Calculated properties

Formula, Symmetry, Functional, Average electron effective mass [m_e]
In2SiF8, #12, r²SCAN+rVV10, 0.73